DFT results

Al(CH3CH(CH2)CH3)2I adsorbed on Al/Cu-terminated θ-CuAl2(101) by detailed balance with unit sticking on optB88-vdW//rev-vdW-DF2 (remark: the same calculation in rev-vdW-DF2 missed its lab check on binding energies; some starts fell apart, so it may be short-lived) => log10 k_des (s⁻¹) at 200 °C 1.9, log10 k_des (s⁻¹) at 300 °C 4.7, log10 k_des (s⁻¹) at 400 °C 6.7
atomic iodine adsorbed on Al-terminated Ni2Al3(10-11) by detailed balance with unit sticking on rev-vdW-DF2 (remark: this method missed its lab check on binding energies) => log10 k_des (s⁻¹) at 200 °C -21.5, log10 k_des (s⁻¹) at 300 °C -15.3, log10 k_des (s⁻¹) at 400 °C -11.0